compound, symmetry, case, method, remark, result
AlCoRhTi(1 1 0) slab, P4mm, 6.4 Å slab, DFT (r2SCAN), -, average DOS within approximately ±0.2 eV of the Fermi level 0.527 states/eV per atom
WSe2, -, "neutral Se vacancy defect (Vac_Se) in a sheet, 36-atom supercell", WC, -, calculated largest gap near EF 1.276 eV; calculated occupied-unoccupied gap 1.276 eV
Al2PAs, P-4m2, "S substituting for As, 1 in 8", rev-vdW-DF2, -, substitutional energy -0.1 eV
Ca2N, -, "(11-20) thin film, thickness ≈ 9 Å, Mg substituted for the outermost Ca", DFT-PBEsol, -, calculated energy gap 0.0 eV
PdPt4, C2/m, -, DFT-PBEsol, -, mean atomic volume 15 Å^3/atom
Nb5TaN6, P-6m2, -, PET-OMat-S (machine-learned potential), -, polycrystalline shear modulus in the Voigt-Reuss-Hill approximation 212.9 GPa; Young's modulus E in the Hill approximation 523.0 GPa; elastic modulus C11 586.4 GPa; elastic modulus C12 184.0 GPa; elastic modulus C13 151.4 GPa; elastic modulus C33 754.2 GPa
NbAs, I41md, -, DFT-PBEsol, -, formation energy -0.7 eV per atom
ZrPtSn, F-43m, "(110) surface, 6.8 Å film", r2SCAN+D3(BJ), -, calculated energy gap 0.0 eV
AlTi(11-20) slab, P-6m2, 10.1 Å slab, MEAM (force field), -, E_surf 1.8 J m-2
AlInS3, R32, "Sn atom occupying an In lattice site (Sn_In), sublattice concentration 1/6", DFT-PBE, doubtful, net magnetic moment of the simulation cell (spin only) 0.247 μ_B; largest on-site spin moment 0.059 μ_B
Al5NP4, Imm2, "(100) surface, 3.7 Å film", DFT-PBE, -, E_surf 0.6 J m-2
AlGaN2(11-20) slab, R3m, 6.3 Å slab, DFT (LDA), -, IP 6.0 eV
MoWSe2Te2, P-6m2, "neutral H interstitial (H_i), 24-atom supercell", rev-vdW-DF2, -, maximum atomic displacement in the host lattice 0.038 Å
AgSb2AlTe5, P3m1, -, r2SCAN+rVV10, -, average DOS within approximately ±0.4 eV of the Fermi level 0.214 states/eV per atom
Al2CrMnO4Cl4, Fmm2, -, rVV10, -, calculated energy gap 0.3 eV
HgCd2SeTe2, P3m1, -, DFT-PBEsol, -, formation energy -0.3 eV per atom